Calculated properties

polar orthorhombic ZrO2, p-type transport; r2SCAN+SOC; Seebeck coefficient at 600 K and a carrier concentration of 1e+18 cm⁻³: 756 uV/K; Seebeck coefficient at 600 K and a carrier concentration of 1e+19 cm⁻³: 558 uV/K; Seebeck coefficient at 600 K and a carrier concentration of 1e+20 cm⁻³: 363 uV/K; Seebeck coefficient at 600 K and a carrier concentration of 1e+21 cm⁻³: 191 uV/K
tetragonal Cs2HgPdCl6 [I4/mmm], conduction-band electrons; HSE06+SOC; Seebeck coefficient at 600 K and a carrier concentration of 1e+18 cm⁻³: -651 uV/K; Seebeck coefficient at 600 K and a carrier concentration of 1e+19 cm⁻³: -453 uV/K; Seebeck coefficient at 600 K and a carrier concentration of 1e+20 cm⁻³: -260 uV/K; Seebeck coefficient at 600 K and a carrier concentration of 1e+21 cm⁻³: -99 uV/K
α-ZrNI, p-type transport; r2SCAN+SOC; Seebeck coefficient at 600 K and a carrier concentration of 1e+18 cm⁻³: 554 uV/K; Seebeck coefficient at 600 K and a carrier concentration of 1e+19 cm⁻³: 360 uV/K; Seebeck coefficient at 600 K and a carrier concentration of 1e+20 cm⁻³: 196 uV/K; Seebeck coefficient at 600 K and a carrier concentration of 1e+21 cm⁻³: 126 uV/K
γ-B, conduction-band electrons; r2SCAN+SOC; Seebeck coefficient at 600 K and a carrier concentration of 1e+18 cm⁻³: -656 uV/K; Seebeck coefficient at 600 K and a carrier concentration of 1e+19 cm⁻³: -458 uV/K; Seebeck coefficient at 600 K and a carrier concentration of 1e+20 cm⁻³: -264 uV/K; Seebeck coefficient at 600 K and a carrier concentration of 1e+21 cm⁻³: -96 uV/K
tetragonal Y2Cu2O2TeSe [P4mm], conduction-band electrons; r2SCAN+SOC; Seebeck coefficient at 600 K and a carrier concentration of 1e+18 cm⁻³: -480 uV/K; Seebeck coefficient at 600 K and a carrier concentration of 1e+19 cm⁻³: -289 uV/K; Seebeck coefficient at 600 K and a carrier concentration of 1e+20 cm⁻³: -154 uV/K; Seebeck coefficient at 600 K and a carrier concentration of 1e+21 cm⁻³: -118 uV/K
monoclinic ZrMo2O8 [C2/m], conduction-band electrons; HSE06+SOC; Seebeck coefficient at 600 K and a carrier concentration of 1e+18 cm⁻³: -640 uV/K; Seebeck coefficient at 600 K and a carrier concentration of 1e+19 cm⁻³: -443 uV/K; Seebeck coefficient at 600 K and a carrier concentration of 1e+20 cm⁻³: -255 uV/K; Seebeck coefficient at 600 K and a carrier concentration of 1e+21 cm⁻³: -114 uV/K
orthorhombic LaI3 [Cmcm], conduction-band electrons; HSE06+SOC; Seebeck coefficient at 600 K and a carrier concentration of 1e+18 cm⁻³: -592 uV/K; Seebeck coefficient at 600 K and a carrier concentration of 1e+19 cm⁻³: -394 uV/K; Seebeck coefficient at 600 K and a carrier concentration of 1e+20 cm⁻³: -201 uV/K; Seebeck coefficient at 600 K and a carrier concentration of 1e+21 cm⁻³: -71 uV/K
monoclinic Mg5ZnO6 [C2/m], p-type transport; HSE06+SOC; Seebeck coefficient at 600 K and a carrier concentration of 1e+18 cm⁻³: 700 uV/K; Seebeck coefficient at 600 K and a carrier concentration of 1e+19 cm⁻³: 502 uV/K; Seebeck coefficient at 600 K and a carrier concentration of 1e+20 cm⁻³: 310 uV/K; Seebeck coefficient at 600 K and a carrier concentration of 1e+21 cm⁻³: 160 uV/K
triclinic Cu2WO4 [P-1], conduction-band electrons; HSE06+SOC (remark: The electrons are so heavy that they may hop rather than move in bands, which the calculation assumes); Seebeck coefficient at 600 K and a carrier concentration of 1e+18 cm⁻³: -763 uV/K; Seebeck coefficient at 600 K and a carrier concentration of 1e+19 cm⁻³: -565 uV/K; Seebeck coefficient at 600 K and a carrier concentration of 1e+20 cm⁻³: -367 uV/K; Seebeck coefficient at 600 K and a carrier concentration of 1e+21 cm⁻³: -170 uV/K
monoclinic BiO2 [C2/c], p-type transport; r2SCAN+SOC; Seebeck coefficient at 600 K and a carrier concentration of 1e+18 cm⁻³: 805 uV/K; Seebeck coefficient at 600 K and a carrier concentration of 1e+19 cm⁻³: 606 uV/K; Seebeck coefficient at 600 K and a carrier concentration of 1e+20 cm⁻³: 408 uV/K; Seebeck coefficient at 600 K and a carrier concentration of 1e+21 cm⁻³: 210 uV/K
tetragonal CaC4O4 [I41/amd], conduction-band electrons; HSE06+SOC; Seebeck coefficient at 600 K and a carrier concentration of 1e+18 cm⁻³: -751 uV/K; Seebeck coefficient at 600 K and a carrier concentration of 1e+19 cm⁻³: -552 uV/K; Seebeck coefficient at 600 K and a carrier concentration of 1e+20 cm⁻³: -355 uV/K; Seebeck coefficient at 600 K and a carrier concentration of 1e+21 cm⁻³: -168 uV/K
Bi4V2O11 [Cm], electrons; r2SCAN+SOC; Seebeck coefficient at 600 K and a carrier concentration of 1e+18 cm⁻³: -627 uV/K; Seebeck coefficient at 600 K and a carrier concentration of 1e+19 cm⁻³: -430 uV/K; Seebeck coefficient at 600 K and a carrier concentration of 1e+20 cm⁻³: -244 uV/K; Seebeck coefficient at 600 K and a carrier concentration of 1e+21 cm⁻³: -114 uV/K
orthorhombic HgCd2Se2S [Cmc21], p-type transport; r2SCAN+SOC (remark: The undoped crystal's own electrons and holes change the coefficient by 10 μV/K or more up to 10¹⁸ per cm³ at 600 K and up to 10¹⁹ at 900 K, and the second set's often at heavier doping and lower temperature too. Those values, of which some even have their sign reversed, hang on the gap, and on giving electrons and holes the same relaxation time. r2SCAN usually makes a gap too narrow. HSE06 gives these bands a gap of 1.11 eV); Seebeck coefficient at 600 K and a carrier concentration of 1e+18 cm⁻³: 612 uV/K; Seebeck coefficient at 600 K and a carrier concentration of 1e+19 cm⁻³: 426 uV/K; Seebeck coefficient at 600 K and a carrier concentration of 1e+20 cm⁻³: 239 uV/K; Seebeck coefficient at 600 K and a carrier concentration of 1e+21 cm⁻³: 105 uV/K
cubic K2SiF6 [Fm-3m], p-type transport; r2SCAN+SOC (remark: The holes are so heavy that they may hop rather than move in bands, which the calculation assumes); Seebeck coefficient at 600 K and a carrier concentration of 1e+18 cm⁻³: 896 uV/K; Seebeck coefficient at 600 K and a carrier concentration of 1e+19 cm⁻³: 697 uV/K; Seebeck coefficient at 600 K and a carrier concentration of 1e+20 cm⁻³: 499 uV/K; Seebeck coefficient at 600 K and a carrier concentration of 1e+21 cm⁻³: 300 uV/K
tetragonal ZnInAlSe4 [I-4], p-type transport; r2SCAN+SOC; Seebeck coefficient at 600 K and a carrier concentration of 1e+18 cm⁻³: 656 uV/K; Seebeck coefficient at 600 K and a carrier concentration of 1e+19 cm⁻³: 460 uV/K; Seebeck coefficient at 600 K and a carrier concentration of 1e+20 cm⁻³: 276 uV/K; Seebeck coefficient at 600 K and a carrier concentration of 1e+21 cm⁻³: 132 uV/K
tetragonal Sr3SnSe4 [P4/mmm], conduction-band electrons; HSE06+SOC; Seebeck coefficient at 600 K and a carrier concentration of 1e+18 cm⁻³: -485 uV/K; Seebeck coefficient at 600 K and a carrier concentration of 1e+19 cm⁻³: -288 uV/K; Seebeck coefficient at 600 K and a carrier concentration of 1e+20 cm⁻³: -105 uV/K
hexagonal AlRhO3 [P63/mmc], p-type transport; r2SCAN+SOC (remark: The holes are so heavy that they may hop rather than move in bands, which the calculation assumes); Seebeck coefficient at 600 K and a carrier concentration of 1e+18 cm⁻³: 887 uV/K; Seebeck coefficient at 600 K and a carrier concentration of 1e+19 cm⁻³: 689 uV/K; Seebeck coefficient at 600 K and a carrier concentration of 1e+20 cm⁻³: 490 uV/K; Seebeck coefficient at 600 K and a carrier concentration of 1e+21 cm⁻³: 292 uV/K
monoclinic PbS3 [P21/m], p-type transport; r2SCAN+SOC (remark: The undoped crystal's own electrons and holes change the coefficient by 10 μV/K or more up to 10¹⁸ per cm³ at 600 K and up to 10¹⁹ at 900 K, and the second set's often at heavier doping and lower temperature too. Those values hang on the gap, and on giving electrons and holes the same relaxation time. r2SCAN usually makes a gap too narrow. HSE06 gives these bands a gap of 0.60 eV); Seebeck coefficient at 600 K and a carrier concentration of 1e+18 cm⁻³: 211 uV/K; Seebeck coefficient at 600 K and a carrier concentration of 1e+19 cm⁻³: 281 uV/K; Seebeck coefficient at 600 K and a carrier concentration of 1e+20 cm⁻³: 122 uV/K; Seebeck coefficient at 600 K and a carrier concentration of 1e+21 cm⁻³: 58 uV/K
orthorhombic NH4CsF2 [Pnma], p-type transport; r2SCAN+SOC (remark: The holes are so heavy that they may hop rather than move in bands, which the calculation assumes); Seebeck coefficient at 600 K and a carrier concentration of 1e+18 cm⁻³: 834 uV/K; Seebeck coefficient at 600 K and a carrier concentration of 1e+19 cm⁻³: 636 uV/K; Seebeck coefficient at 600 K and a carrier concentration of 1e+20 cm⁻³: 438 uV/K; Seebeck coefficient at 600 K and a carrier concentration of 1e+21 cm⁻³: 244 uV/K
tetragonal CdBeTe2 [I-42d], p-type transport; r2SCAN+SOC; Seebeck coefficient at 600 K and a carrier concentration of 1e+18 cm⁻³: 558 uV/K; Seebeck coefficient at 600 K and a carrier concentration of 1e+19 cm⁻³: 361 uV/K; Seebeck coefficient at 600 K and a carrier concentration of 1e+20 cm⁻³: 179 uV/K; Seebeck coefficient at 600 K and a carrier concentration of 1e+21 cm⁻³: 63 uV/K
beta-Li2SO4, conduction-band electrons; r2SCAN+SOC; Seebeck coefficient at 600 K and a carrier concentration of 1e+18 cm⁻³: -525 uV/K; Seebeck coefficient at 600 K and a carrier concentration of 1e+19 cm⁻³: -328 uV/K; Seebeck coefficient at 600 K and a carrier concentration of 1e+20 cm⁻³: -148 uV/K
monoclinic Ca3WO6 [C2/m], conduction-band electrons; HSE06+SOC; Seebeck coefficient at 600 K and a carrier concentration of 1e+18 cm⁻³: -711 uV/K; Seebeck coefficient at 600 K and a carrier concentration of 1e+19 cm⁻³: -513 uV/K; Seebeck coefficient at 600 K and a carrier concentration of 1e+20 cm⁻³: -317 uV/K; Seebeck coefficient at 600 K and a carrier concentration of 1e+21 cm⁻³: -137 uV/K
tetragonal Ag6GeO4(SO4) [I41/amd], p-type transport; HSE06+SOC; Seebeck coefficient at 600 K and a carrier concentration of 1e+18 cm⁻³: 612 uV/K; Seebeck coefficient at 600 K and a carrier concentration of 1e+19 cm⁻³: 418 uV/K; Seebeck coefficient at 600 K and a carrier concentration of 1e+20 cm⁻³: 224 uV/K; Seebeck coefficient at 600 K and a carrier concentration of 1e+21 cm⁻³: 60 uV/K
LaYO3 [Ibca], electrons; HSE06+SOC; Seebeck coefficient at 600 K and a carrier concentration of 1e+18 cm⁻³: -512 uV/K; Seebeck coefficient at 600 K and a carrier concentration of 1e+19 cm⁻³: -316 uV/K; Seebeck coefficient at 600 K and a carrier concentration of 1e+20 cm⁻³: -139 uV/K; Seebeck coefficient at 600 K and a carrier concentration of 1e+21 cm⁻³: -39 uV/K
orthorhombic Na2AgAs [Cmcm], conduction-band electrons; HSE06+SOC; Seebeck coefficient at 600 K and a carrier concentration of 1e+18 cm⁻³: -534 uV/K; Seebeck coefficient at 600 K and a carrier concentration of 1e+19 cm⁻³: -338 uV/K; Seebeck coefficient at 600 K and a carrier concentration of 1e+20 cm⁻³: -164 uV/K; Seebeck coefficient at 600 K and a carrier concentration of 1e+21 cm⁻³: -59 uV/K
monoclinic Y3ONS2 [C2/m], p-type transport; HSE06+SOC; Seebeck coefficient at 600 K and a carrier concentration of 1e+18 cm⁻³: 635 uV/K; Seebeck coefficient at 600 K and a carrier concentration of 1e+19 cm⁻³: 437 uV/K; Seebeck coefficient at 600 K and a carrier concentration of 1e+20 cm⁻³: 244 uV/K; Seebeck coefficient at 600 K and a carrier concentration of 1e+21 cm⁻³: 93 uV/K
HfGeO4 [I41/a], electrons; HSE06+SOC; Seebeck coefficient at 600 K and a carrier concentration of 1e+18 cm⁻³: -698 uV/K; Seebeck coefficient at 600 K and a carrier concentration of 1e+19 cm⁻³: -499 uV/K; Seebeck coefficient at 600 K and a carrier concentration of 1e+20 cm⁻³: -304 uV/K; Seebeck coefficient at 600 K and a carrier concentration of 1e+21 cm⁻³: -129 uV/K
orthorhombic K(NH3)2NH2 [C2221], conduction-band electrons; HSE06+SOC; Seebeck coefficient at 600 K and a carrier concentration of 1e+18 cm⁻³: -488 uV/K; Seebeck coefficient at 600 K and a carrier concentration of 1e+19 cm⁻³: -293 uV/K; Seebeck coefficient at 600 K and a carrier concentration of 1e+20 cm⁻³: -120 uV/K
iridarsenite (IrAs2), conduction-band electrons; HSE06+SOC; Seebeck coefficient at 600 K and a carrier concentration of 1e+18 cm⁻³: -691 uV/K; Seebeck coefficient at 600 K and a carrier concentration of 1e+19 cm⁻³: -493 uV/K; Seebeck coefficient at 600 K and a carrier concentration of 1e+20 cm⁻³: -303 uV/K; Seebeck coefficient at 600 K and a carrier concentration of 1e+21 cm⁻³: -151 uV/K
triclinic Sb8Se9S3 [P-1], p-type transport; HSE06; Seebeck coefficient at 600 K and a carrier concentration of 1e+18 cm⁻³: 670 uV/K; Seebeck coefficient at 600 K and a carrier concentration of 1e+19 cm⁻³: 471 uV/K; Seebeck coefficient at 600 K and a carrier concentration of 1e+20 cm⁻³: 275 uV/K; Seebeck coefficient at 600 K and a carrier concentration of 1e+21 cm⁻³: 96 uV/K
ScNb3(PO4)6 [R3], electrons; HSE06+SOC (remark: The electrons are so heavy that they may hop rather than move in bands, which the calculation assumes); Seebeck coefficient at 600 K and a carrier concentration of 1e+18 cm⁻³: -772 uV/K; Seebeck coefficient at 600 K and a carrier concentration of 1e+19 cm⁻³: -573 uV/K; Seebeck coefficient at 600 K and a carrier concentration of 1e+20 cm⁻³: -374 uV/K; Seebeck coefficient at 600 K and a carrier concentration of 1e+21 cm⁻³: -173 uV/K
SrAg2Si2 [I4/mmm], holes; r2SCAN+SOC (remark: The undoped crystal's own electrons and holes change the coefficient by 10 μV/K or more up to 10²⁰ per cm³ at 300 K, up to 10²¹ at 600 K and up to 10²¹ at 900 K, and the second set's often at heavier doping and lower temperature too. Those values hang on the overlap, and on giving electrons and holes the same relaxation time. r2SCAN can close a real gap); Seebeck coefficient at 600 K and a carrier concentration of 1e+18 cm⁻³: 0 uV/K; Seebeck coefficient at 600 K and a carrier concentration of 1e+19 cm⁻³: 0 uV/K; Seebeck coefficient at 600 K and a carrier concentration of 1e+20 cm⁻³: 0 uV/K; Seebeck coefficient at 600 K and a carrier concentration of 1e+21 cm⁻³: 0 uV/K